Simulation summary

crystal & space group & functional & incompressibility [GPa] \\
\hline
Ni$_9$Fe$_2$Ti & P4/mmm & r2SCAN & 212 \\